First-principles data

Q: What does DFT-PBE give for trigonal Zr3CN2(10-10) surface in P-3m1, trigonal (5.7-Å-thick slab)?
A: The E_surf is 2.6 J/m^2.

Task: estimate the HSEsol result for tetragonal ordered Sc0.5Al0.5N(110) surface in P4/mmm, tetragonal (10.7-Å-thick slab).
Answer: theoretical band gap E_g 2.4 eV

Task: estimate the DFT-PBE result for trigonal ordered Hf0.75Ti0.25S2 in P-3m1, trigonal.
Answer: theoretical band gap E_g 0.4 eV

Task: estimate the DFT-PBE result for the (11-20) surface of TaVN2 in P-6m2 (5.7 Å film).
Answer: average DOS within approximately ±0.2 eV of the Fermi level 0.746 states/eV per atom

Q: What does DFT-r2SCAN give for a (100) film of Nb2Mo3 (about 13 Å thick ({211} on the underlying cubic axes))?
A: The average DOS within approximately ±0.2 eV of the Fermi level is 0.717 states/eV per atom.

Q: What does DFT-r2SCAN give for a neutral Te interstitial (Te_i) in hexagonal manganese telluride (36 atoms/cell)?
A: The average DOS within approximately ±0.4 eV of the Fermi level is 0.089 states/eV per atom, the total spin magnetic moment of the cell is 0.001 μ_B and the maximum local spin moment is 4.276 μ_B.

Q: What does DFT-PBE give for a neutral P vacancy defect (VP) (site 2 of 2) in orthorhombic B4NP3 in Pmm2, orthorhombic (supercell size: 32 atoms, reference: pure elements)?
A: The energy of formation is 4.8 eV.

Q: What does DFT-PBE give for orthorhombic PdNiSi2(100) surface in Pmn2_1, orthorhombic (11.9-Å-thick slab)?
A: The theoretical band gap E_g is 0.0 eV.

Q: What does DFT-r2SCAN give for a sheet of monoclinic NbSeSBr2 in C2/m, monoclinic (1L)?
A: The theoretical minimum vertical band gap is 1.496 eV.

Task: estimate the DFT-PBEsol result for a sheet of zirconium monochloride.
Answer: vacuum work function 3.8 eV

Q: What does DFT-PBEsol give for the (100) surface of Zn5SSe4 in I-4m2 (4.0 Å film)?
A: The E_surf is 0.4 J/m^2.

Q: What does DFT-PBEsol give for a neutral Fe-on-Ni antisite (next to 4 Fe, 6 Ni and 2 Pt) in Fe3Pt4Ni5 in P2/m (24-atom cell)?
A: The mean outward relaxation of the nearest neighbours around the defect is 0.003 Å and the largest host-atom relaxation distance is 0.010 Å.

Task: estimate the revPBE result for a neutral Cd antisite on the Pd site (CdPd) in tetragonal La2Pd2Cd in P4/mbm, tetragonal (supercell size: 30 atoms, reference: pure elements) (remark: doubtful: it includes the strain energy of another functional's geometry).
Answer: energy of formation 1.8 eV

Task: estimate the rVV10 result for a sheet of Th2SeS5 in Pm (2 layers).
Answer: electron band mass 0.35 m₀

Task: estimate the DFT (LDA) result for orthorhombic molybdenum tetraboride(110) surface in Immm, orthorhombic (5.1-Å-thick slab).
Answer: vacuum work function 5.2 eV

Task: estimate the revPBE result for CdMnTe2 in P-3m1.
Answer: average DOS within approximately ±0.2 eV of the Fermi level 0.308 states/eV per atom, Fermi-surface average of v_F 3.740 10⁵ m/s, electron spin polarization in an energy window around E_F -0.21 % and maximum local spin moment 4.409 μ_B